Computed values

With r2SCAN, we obtain for a 2D slab of PbCdTe₂ (R3m) (1L) (remark: doubtful) an EA of 4.33 eV.
Calculations on a (111) slab of antifluorite potassium telluride (14.3 Å thick) with HSE06@PBE yield an EA of 1.29 eV.
Calculations on a (100) slab of TiSiO₄ (titanium orthosilicate) (Cmmm) (15.6 Å thick) with HSE03 yield an EA of 6.26 eV.
With PBE+rVV10L, we obtain for the (11-20) surface of PtSTe (P3m1) (3.8 Å film) an EA of 3.90 eV.
Calculations on a (110) slab of ordered Ge₀.₅Si₀.₅O₂ (I4₁md) (6.5 Å thick) with r2SCAN yield an EA of 5.40 eV.
With PBE+D4, we obtain for the (110) surface of SrH2 (Fm-3m) (10.4 Å film) an EA of 1.77 eV.
Calculations on a 2D slab of MgPbO₂ (P4mm) (2-layer-thick film) with HSE06@PBE (remark: doubtful) yield an EA of 1.84 eV.
With HSEsol, we obtain for a (112̄0) slab of ordered AlP₀.₅As₀.₅ (R3m) (6.0 Å thick) an EA of 4.99 eV.
Calculations on a (100) slab of Ga₂S₂Se (Imm2) (3.7 Å thick) with PBEsol+D3(BJ) yield an EA of 3.66 eV.
Calculations on a (110) slab of zincblende Si₀.₅Ge₀.₅ (F4̄3m) (hydrogen-terminated film, 11.8 Å thick) with HSE06@PBE yield an EA of 3.24 eV.
Calculations on a 2D slab of Al₅InTeSe₃S₂ with HSE06@PBE (remark: doubtful) yield an EA of 3.56 eV.
With LDA, we obtain for a (100) slab of ordered Zr₀.₅Ti₀.₅O₂ (C2/m) (6.1 Å thick) an EA of 4.40 eV.
Calculations on the (100) surface of YSc2InN4 (I-4m2) (4.6 Å film) with r2SCAN yield an EA of 2.36 eV.
With r2SCAN+D3(BJ), we obtain for a 2D slab of ordered SnS₁.₅Se₀.₅ (Cm) (1L) (remark: doubtful) an EA of 5.29 eV.
With HSE06@PBE, we obtain for a 2D slab of ordered W₀.₅Mo₀.₅Te₂ (Cm) (2-layer-thick film) (remark: doubtful) an EA of 3.43 eV.
With r2SCAN+rVV10, we obtain for a sheet of In2Ga2Se3Te (Pm) (1 layer) (remark: doubtful) an EA of 4.05 eV.